Simulation summary

(110) zinc-blende indium monophosphide surface in F-43m, 6.3 Å thick film by PBE0@PBE → IP 5.95 eV; vs experiment: ionisation energy 5.69 eV ((110) face, photothreshold)